Hf-site Sn in amorphous Hf41Si11N48 (unweighted average over sites) was studied in PBEsol on r2SCAN geometries (remark: not checked against measurements; a learned potential made the glass; other atoms move most in some hops; some hops end in hardly any well; sites were chosen for an easy hop of the host's atom), where its E_m into a neighbouring V_Hf equals 0.67 eV.